DFT results

* Si3Ge (P-4m2) doped with boron to 1.9×10²⁰ cm⁻³ (0.521% of the silicon sites), ordered alloy, supercell with periodic neutral dopants, site neighbouring 4 Si, lattice constants from r2SCAN for the undoped host, -42m site, no spin-orbit: TASK on r2SCAN geometries (remark: not checked against measurements; another form is close in energy, and other methods may prefer it) Fermi level below the valence band edge 0.136 eV, Fermi level below the conduction band edge 0.873 eV
* solid Tb(bipy)(hfac)3, molecular crystal, sp. gr. P-1, Z_prim = 4, one ordered configuration of the disordered crystal: PBE0-D4//rev-vdW-DF2 (remark: the same calculation in rev-vdW-DF2 missed its lab check on differences between like compounds) static sublimation energy (no vibrations) 144.2 kJ/mol, sublimation enthalpy at 298 K (estimated as the static energy minus 2RT) 139.2 kJ/mol, D4 dispersion part of the static sublimation energy 173.2 kJ/mol
* amorphous Si3N4 with 4.3 NH2 and 4.3 NH per nm², C atom (in C6H18HfN3; bonded to 3 H and N; one of 6 alike) of the adsorbed product of the step N-H* + Hf(NMe2)4 → N-Hf(NMe2)3* + HNMe2, coverage 0.86 per nm²: PBEsol ΔSCF on r2SCAN+rVV10 geometries (remark: not checked against measurements; one small patch, and a learned potential made the glass; the surface is metastable, as it has a lower form; the product may have lower forms) core-level C 1s binding-energy shift (relative to C bonded to 3 H and N in gaseous Hf(NMe2)4, a mean over 8 such atoms) -0.99 eV
* diamond (carbon), substitutional Ni impurity, charge 0, spin 1, about C3v symmetry, nucleus: C with 4 C at 1.51 to 1.55 Å, 2.61 Å from the atom with the most spin, mean of 3 alike: r2SCAN on HSE06 geometries net spin on the atom (in its Voronoi cell) 0.010 electrons